Computed values

AlMe2(OiPr) adsorbed on Ge(100)-(2×1), with one H on each dimer atom, coverage 0.78 per nm², reacted: its O on 1 Ge, its Al on 1 Ge, inserted into a surface bond, and in the surface 1 Ge-Ge bond opened by HSE06-D3//r²SCAN+rVV10 (remark: not checked against measurements; counts from the monomer, though the vapour can be largely dimers; other products may be lower) => reactive adsorption energy E<sub>ads</sub> vs. gas-phase adsorbate (more negative = stronger binding) -0.83 eV
AlCl3 adsorbed on hydroxylated monoclinic HfO2(001), with 7.6 bridging OH per nm², coverage 0.95 per nm², reacted: split into AlCl2 (on Hf and O) and Cl (on Hf), 1 Al-Cl bond opened by rev-vdW-DF2//r²SCAN+rVV10 (remark: not checked against measurements; counts from the monomer, though the vapour can be largely dimers; other products may be lower) => reactive adsorption energy E<sub>ads</sub> vs. gas-phase adsorbate (more negative = stronger binding) -2.89 eV
B<sub>2</sub>H<sub>6</sub> on amorphous InGaZnO<sub>4</sub> with 6.9 OH/nm², coverage 0.86 per nm², reacted: split into B2H5 (on O) and H (on Ga), 1 B-H bond opened by rev-vdW-DF2//r²SCAN+rVV10 (remark: not checked against measurements; one small patch, and a learned potential made the glass; the surface is metastable, as it has a lower form; other products may be lower) => reactive adsorption energy E<sub>ads</sub> vs. gas-phase adsorbate (more negative = stronger binding) -1.41 eV
SnCl<sub>4</sub> adsorption complex on clean Ir(111), coverage 0.98 per nm², reacted: split into SnCl3 (on Ir) and Cl (on Ir), 1 Sn-Cl bond opened by vdW-DF2 (remark: the same calculation in r2SCAN+rVV10 missed its lab check; other products may be lower) => reactive adsorption energy E<sub>ads</sub> vs. gas-phase adsorbate (more negative = stronger binding) -2.38 eV
N<sub>2</sub>O/Si(100)-(2×1)-F (one F bonded to each dimer atom), coverage 0.85 per nm², reacted: split into N2 (unbound) and O (on Si), 1 N-O bond opened by r²SCAN+rVV10 (remark: not checked against measurements; other products may be lower) => reactive adsorption energy E<sub>ads</sub> vs. gas-phase adsorbate (more negative = stronger binding) -5.30 eV
1,3-dimethylimidazol-2-ylidene adsorbed on hydroxylated anatase TiO2(001), with 4.7 terminal OH per nm², coverage 0.78 per nm², reacted: C5H9N2 (with H from the surface, unbound) by rev-vdW-DF2//r²SCAN+rVV10 (remark: not checked against measurements; the real surface's reconstruction is left out; other products may be lower) => reactive adsorption energy E<sub>ads</sub> vs. gas-phase adsorbate (more negative = stronger binding) -2.20 eV
MoOCl4 adsorbed on amorphous SiO2 with 4.1 F per nm², coverage 0.69 per nm², reacted: split into MoOCl3 (on O) and Cl (on Si), 1 Mo-Cl bond opened by rev-vdW-DF2//r²SCAN+rVV10 (remark: not checked against measurements; one small patch, and a learned potential made the glass; the surface is metastable, as it has a lower form; other products may be lower) => reactive adsorption energy E<sub>ads</sub> vs. gas-phase adsorbate (more negative = stronger binding) -0.80 eV
Si2H6 adsorbed on bare Ru(0001), coverage 0.99 per nm², reacted: split into Si2H2 (on Ru) and 4 × H (on Ru), 4 Si-H bonds opened by r²SCAN+rVV10 (remark: this method missed its lab check) => reactive adsorption energy E<sub>ads</sub> vs. gas-phase adsorbate (more negative = stronger binding) -6.17 eV
F<sub>2</sub> adsorption complex on clean Cu(111), coverage 1.14 per nm², reacted: split into 2 × F (on Cu), 1 F-F bond opened by r²SCAN+rVV10 (remark: this method missed its lab check) => reactive adsorption energy E<sub>ads</sub> vs. gas-phase adsorbate (more negative = stronger binding) -6.37 eV
NbCl<sub>5</sub> adsorbate on a clean RuAl(110) substrate, coverage 1.00 per nm², reacted: split into NbCl3 (on Al and Ru) and 2 × Cl (on Al and Ru), 2 Nb-Cl bonds opened by r²SCAN+rVV10 (remark: this method missed its lab check; other products may be lower) => reactive adsorption energy E<sub>ads</sub> vs. gas-phase adsorbate (more negative = stronger binding) -4.78 eV
hydroxylated wurtzite ZnO(10-10) with 3.0 terminal OH, 3.0 bridging OH and 3.0 H<sub>2</sub>O per nm², with CF<sub>2</sub> adsorbed, coverage 0.75 per nm², reacted: CHF2 (with H from the surface, on O) by rev-vdW-DF2//r²SCAN+rVV10 (remark: not checked against measurements; other products may be lower) => reactive adsorption energy E<sub>ads</sub> vs. gas-phase adsorbate (more negative = stronger binding) -2.93 eV
CO adsorbed on hydroxylated bixbyite In2O3(111), with 3.4 bridging OH per nm², coverage 0.56 per nm², reacted: CHO2 (with OH from the surface, on In) by ωB97M-V//r²SCAN+rVV10 (remark: not checked against measurements; other products may be lower) => reactive adsorption energy E<sub>ads</sub> vs. gas-phase adsorbate (more negative = stronger binding) -0.27 eV
H<sub>2</sub>S on clean α-Al<sub>2</sub>O<sub>3</sub>(1-102), coverage 0.82 per nm², reacted: split into SH (on Al) and H (on O), 1 S-H bond opened by HSE06-D3//r²SCAN+rVV10 (remark: not checked against measurements; other products may be lower) => reactive adsorption energy E<sub>ads</sub> vs. gas-phase adsorbate (more negative = stronger binding) -1.49 eV
WCl<sub>6</sub> adsorbate on a clean TiN(100) substrate, coverage 0.86 per nm², reacted: split into WCl4 (on N and Ti) and 2 × Cl (on Ti), 2 W-Cl bonds opened by r²SCAN+rVV10 (remark: this method missed its lab check; other products may be lower) => reactive adsorption energy E<sub>ads</sub> vs. gas-phase adsorbate (more negative = stronger binding) -7.00 eV
F2 adsorbed on bare Co(0001), coverage 1.19 per nm², reacted: split into 2 × F (on Co), 1 F-F bond opened by vdW-DF2 (remark: the same calculation in r2SCAN+rVV10 missed its lab check) => reactive adsorption energy E<sub>ads</sub> vs. gas-phase adsorbate (more negative = stronger binding) -6.52 eV
Ta(NMe2)5 adsorbed on bare Rh(111), coverage 1.01 per nm², reacted: split into TaC8H24N4 (on Rh) and C2H6N (on Rh), 1 Ta-N bond opened by vdW-DF2 (remark: the same calculation in r2SCAN+rVV10 missed its lab check; other products may be lower) => reactive adsorption energy E<sub>ads</sub> vs. gas-phase adsorbate (more negative = stronger binding) -0.87 eV